compound, symmetry, functional, mean linear thermal expansion coefficient at room temperature from r2SCAN [10⁻⁶/K], r2SCAN average linear TEC in the range 300–1000 K [10⁻⁶/K], "Grüneisen γ (300 K, r²SCAN)", "αV BT (300 K, r²SCAN) [MPa/K]"
Ba4Nd2Cu5TaO14, P4/mbm, "r²SCAN, quasi-harmonic to first order", 12.6, 14.0, 1.58, 3.88